{"formula": "chalcopyrite AgAlS2", "sg": "I-42d", "case": "+1.5% shear strain between [110] and [001]", "observed": "unstrained AgAlS2 (chalcopyrite, I-42d): band gap 3.13 eV", "xc": "hybrid DFT (HSE06)", "calculated band gap [eV]": 3.17}
{"formula": "Hf2FeNi9", "sg": "P4/mmm", "xc": "SOGGA", "density of states N(E) averaged over approximately EF ± 0.4 eV [states/eV per atom]": 0.541, "degree of spin polarisation around EF [%]": -23.80, "largest on-site spin moment [μ_B]": 3.045}